According to r2SCAN, Ti0.29Te0.71O2 glass (remark: a learned potential made the glass) has a static dielectric constant ε_0 of 22.297.

According to r2SCAN, Ge19Se81 glass (remark: a learned potential made the glass) has a static dielectric constant ε_0 of 7.709.

At the r2SCAN level, Si0.62C0.38 glass (2.555 g/cc) (remark: a learned potential made the glass) shows a static dielectric constant ε_0 of 15.059.

According to r²SCAN+rVV10, amorphous Ge16Se50Te34 (remark: a learned potential made the glass) has a static dielectric constant ε_0 of 18.1.

At the r2SCAN level, Si0.72Ge0.28O2 glass (remark: a learned potential made the glass) shows a static dielectric constant ε_0 of 4.376.

According to r2SCAN, Hf0.67Ba0.18La0.15O1.745 glass (remark: a learned potential made the glass) has a static dielectric constant ε_0 of 17.972.

According to r2SCAN, Hf0.51Mg0.26Lu0.23O1.625 glass (remark: a learned potential made the glass) has a static dielectric constant ε_0 of 16.448.

According to r2SCAN, amorphous Ta81Nb19 oxide (remark: a learned potential made the glass) has a static dielectric constant ε_0 of 20.405.

According to r2SCAN, amorphous Ta49Zr29Hf22 oxide (remark: a learned potential made the glass) has a static dielectric constant ε_0 of 19.556.

According to r2SCAN, amorphous Hf79Si21 oxynitride with 14% N (remark: a learned potential made the glass) has a static dielectric constant ε_0 of 16.491.

According to r2SCAN, In0.76Ga0.11Si0.07Zn0.06O1.505 glass (remark: a learned potential made the glass) has a static dielectric constant ε_0 of 14.582.

At the r2SCAN level, Al0.59Si0.27Ti0.14O1.705 glass (remark: a learned potential made the glass) shows a static dielectric constant ε_0 of 8.060.

At the r2SCAN level, Sn0.41Zn0.39Ga0.2O1.51 glass (remark: a learned potential made the glass) shows a static dielectric constant ε_0 of 13.796.

According to r2SCAN, La0.31Ti0.3Ta0.28W0.11O2.095 glass (remark: a learned potential made the glass) has a static dielectric constant ε_0 of 24.007.

According to r2SCAN, B0.58Mg0.42OxNy glass (N/(N+O) = 0.28) (remark: a learned potential made the glass) has a static dielectric constant ε_0 of 7.585.

At the r2SCAN level, La0.73Sr0.27O1.365 glass (remark: a learned potential made the glass) shows a static dielectric constant ε_0 of 22.451.

According to r2SCAN, amorphous Al57Hf24Nb19 oxide (remark: a learned potential made the glass) has a static dielectric constant ε_0 of 13.691.

At the r2SCAN level, La0.61Hf0.2Al0.19O1.6 glass (remark: a learned potential made the glass) shows a static dielectric constant ε_0 of 22.229.

At the r2SCAN level, Si0.56Ge0.24Na0.15B0.05O1.75 glass (remark: a learned potential made the glass) shows a static dielectric constant ε_0 of 5.121.

According to r2SCAN, amorphous Sn72Si28 oxide (remark: a learned potential made the glass) has a static dielectric constant ε_0 of 10.313.

At the r2SCAN level, Al0.56B0.44OxNy glass (N/(N+O) = 0.31) (remark: a learned potential made the glass) shows a static dielectric constant ε_0 of 7.313.

At the r2SCAN level, Ge41Sb25Se34 glass (remark: a learned potential made the glass) shows a static dielectric constant ε_0 of 25.278.

According to r2SCAN, Ge35Sb20Se45 glass (remark: a learned potential made the glass) has a static dielectric constant ε_0 of 22.803.

At the r2SCAN level, In0.53Sn0.27Zn0.2O1.535 glass (remark: a learned potential made the glass) shows a static dielectric constant ε_0 of 14.844.